DFT results

- YCu3As2 (P-3m1): PET-MAD-S 1.6 (machine-learned potential) E_form -0.6 eV/atom
- silicon disulfide, free-standing 2D crystal, bilayer, 180° twist, S above subsurface S: HSE12s IP 7.1 eV
- Y2RuZnB (P4/mmm): DFT-r2SCAN E_form -0.3 eV/atom
- SnGeSi₂C₂ (I4̄m2), superlattice period 1 + 1: DFT-HSE06 (remark: doubtful: it includes the strain energy of another functional's geometry) E_form 0.5 eV/atom
- GaAlNp (P6/mmm), superlattice period 1 + 1: DFT-PBEsol ρ 10.27 g/cc, mean nearest-neighbor separation 2.736 Å, a 4.749 Å, c lattice constant 5.526 Å, average nearest-neighbor distance around Ga (CN = 11) 2.920 Å, average nearest-neighbor distance around Al (CN = 11) 2.930 Å
- CoMn₃ (P6̄m2): PBEsol+DMFT maximum PM-phase persistent d-shell moment 0.441 Bohr magnetons, maximum instantaneous local moment of a d shell 2.090 Bohr magnetons, QP mass enhancement 1.531
- neptunyl fluoride, free-standing 2D crystal, 2L, parallel orientation, O eclipsing O: rev-vdW-DF2 a 4.187 Å, mean nearest-neighbor separation 2.032 Å, thickness t measured between outermost atomic centres 10.20 Å, center-to-center interlayer distance 6.643 Å
- Ir₆WNb (P6̄m2), superlattice period 1 + 1: rSCAN density of states within about 0.4 eV of the Fermi energy 0.460 states/eV per atom